3C-SiC, B-N pair (B<sub>C</sub>–N<sub>C</sub>), minimum-energy configuration at every charge state by DD-r2SCAN (remark: not checked against measurements) => donor level (1+/0) above E<sub>v</sub> 0.45 eV, pressure coefficient of ε(+1/0) − E<sub>V</sub> 2 meV/GPa, pressure dependence of the (+1/0) level depth below E<sub>C</sub>, d(E<sub>C</sub> − E<sub>T</sub>)/dP -4 meV/GPa
non-crystalline TiO<sub>2</sub> with 4.1 surface OH groups per square nanometer, reaction HfCp2Cl2 → Hf(C5H5)2Cl* + Cl* (HfCp2Cl2 = dichlorobis(cyclopentadienyl)hafnium), cell footprint 1.46 nm² by optB88-vdW//r2SCAN+rVV10 (remark: not checked against measurements; one patch of a glass that a learned potential made) => energy of the adsorbed products relative to the separated reactants, with surface annealing -1.56 eV
amorphous Ga-Zn oxide (Ga:Zn = 1:2), O vacancy holding one H (charge +1) by r²SCAN (remark: not checked against measurements; a learned potential made the glass; without the cell's charged background, about 0.2 eV higher per unit of positive charge; with the core hole its sign may differ; some sites include a lasting rearrangement of the glass) => initial-state O 1s core-level shift (CLS) in binding energy versus the same atoms in the pristine host, averaged first over O within a 4 Å radius of the defect and then over 5 defect sites -0.03 eV, defect-induced change in the average initial-state 1s binding energy of the same oxygen atoms within 4 Å of the defect (minimum across 5 sites) -0.22 eV, maximum over 5 defect sites of the mean initial-state O 1s core-level binding-energy shift of O atoms within 4 Å of the defect, relative to the same atoms without the defect 0.14 eV
2H-WS<sub>2</sub>, substitutional Ca impurity at the W site (Ca<sub>W</sub>) by DD-RSH-CAM => most positive stable charge 0.00 e, q<sub>min</sub> (lowest stable charge state) -2 e
fluorine substituting for oxygen in amorphous indium zinc oxide with In:Zn = 1:3, O site originally coordinated by three Zn at 1.93, 2.02 and 2.03 Å and one In at 2.11 Å by HISS (remark: a learned potential made the glass; not checked against measurements; one site in one model) => V_O filling energy per ½F<sub>2</sub> (charge 0 vacant, +1 occupied, ε<sub>F</sub> at the CBM, negative if energy is released) -4.22 eV, V_O filling energy per ½F<sub>2</sub> (charge +2 vacant, +1 occupied, ε<sub>F</sub> at the CBM, negative if energy is released) -5.22 eV
an antiparallel bilayer of PtS2 in AbC AcB stacking, under a vertical pressure of 1 GPa, sites lettered from the bottom, anions in capitals by optB86b-vdW (remark: not checked against measurements; sensitive to the choice of valence shells) => interlayer gap Δz between the interfacial atomic planes 2.680 Å
reaction NH* → H* + N* on Si-terminated ZrSi2(021) (axes c < a < b) by harmonic transition-state theory on optB88-vdW//rev-vdW-DF2 (remark: the same calculation in rev-vdW-DF2 missed its lab check on barriers) => log10(k<sub>f</sub>/s⁻¹) at 200 °C -0.8, log10(k<sub>f</sub>/s⁻¹) at 300 °C 1.7, log10(k<sub>f</sub>/s⁻¹) at 400 °C 3.4, log10 k<sub>b</sub> (s⁻¹ per site, unit coverages) at 300 °C 1.2
Si(111), with one H on each top Si atom, etch step (*Si)GeH(OH)2 → *SiH + Ge(OH)2(g) (Ge(OH)2 leaving), 1.15 nm² cell by ωB97M-V//r2SCAN+rVV10 with a CCSD(T) cluster correction (remark: r2SCAN+rVV10 missed its lab check on barriers) => activation energy 1.89 eV, reverse activation barrier relative to the adsorbed products 1.42 eV
SiH<sub>2</sub>Cl<sub>2</sub>/hydroxylated α-Al<sub>2</sub>O<sub>3</sub>(0001), bridging OH density 15.3 nm⁻², not dissociated, surface concentration 0.73E14 cm-2 by r2SCAN+rVV10 (remark: not checked against measurements; a bond of the surface opens) => ΔE<sub>ads</sub> (negative means binding) -0.57 eV
LaRh3 in R-3m, r2SCAN structure by PBEsol + Boltzmann transport with a constant mean free path (remark: the same calculation in r2SCAN missed its lab check) => apparent charge-carrier density from the modulus of the mean Hall constant at 295 K 13.2 ×10²² cm⁻³, ratio of Hall mobility to mean free path (in nm) at 295 K 0.387 cm²/(V s)
monoclinic ZrO<sub>2</sub>, F-vacancy pair (F<sub>O</sub>–V<sub>O</sub>), charge +1, on the O site with 4 Zr at 2.15 to 2.27 Å and the O site with 3 Zr at 2.05 to 2.16 Å, atom: Zr with 5 O at 2.05 to 2.21 Å and 1 F at 2.17 Å, 2.2 Å from the defect by PBEsol ΔSCF on r2SCAN geometries (remark: such values missed their lab check, which had only other elements) => ΔE<sub>B</sub>(Zr 3d) relative to the perfect crystal -0.34 eV
clean C54-TiSi<sub>2</sub>(001) slab, surface Ti atom (bonded to 8 Si, and to O of the adsorbate; 0.1 Å above the adsorbate-free surface's top heavy atom; one of 2 alike) beside intact adsorbed MoO2Cl2, adsorbed at an areal density of 0.64/nm² by PBEsol ΔSCF on r2SCAN+rVV10 geometries (remark: its lab check passed, but had no case like this; the thin slab distorts; the surface is metastable, as it has a lower form; partly dissociated, with a bond stretched by over 18%; at best metastable, as a reacted form is lower) => E<sub>B</sub>(Ti 2p3/2) − E<sub>B</sub>(substrate Ti 2p3/2) 0.75 eV